DFT results

compound  symmetry  system  method  calculated band gap [eV]
C<sub>8</sub>Co<sub>3</sub>RuSc<sub>4</sub>  I-42m  -  HSE06  0.00
(110) FMoO<sub>4</sub>Sc surface  C2/m  slab thickness = 10.5 Å  HSE06  5.27
(110) As<sub>4</sub>Nb<sub>5</sub>Pd<sub>4</sub> surface  I4/m  slab thickness = 7.4 Å  vdW-DF2  0.00
MoSiTa  -  film, in (010) orientation,, t<sub>film</sub> ≈ 12 Å, surface ∥ parent {100}_tet, Ti replacing the outermost Ta  PBEsol  0.00
LiRuO3  P21/m  (001) surface, 7.1 Å film  LDA  0.00
(001) Pt<sub>2</sub>Ta surface  Cmcm  slab thickness = 4.7 Å  PBEsol  0.00
ScZrRuIr  F-43m  (110) surface, 9.1 Å film  r2SCAN  0.00
(11-20) Au<sub>3</sub>BaSi surface  R3m  slab thickness = 10.1 Å  HSE03  0.00
(001) wolframite-type iron(II) molybdate surface  -  slab thickness = 9.8 Å  r2SCAN  0.00
Bi<sub>2</sub>FeHfO<sub>6</sub>  P2<sub>1</sub>/c  -  HSE06  2.89
(10-10) Ni<sub>4</sub>Sc<sub>3</sub>Y surface  R-3m  slab thickness = 5.1 Å  HSE06  0.00
(100) Co<sub>5</sub>FeNi<sub>2</sub> surface  I4/mmm  slab thickness = 3.5 Å  r2SCAN  0.00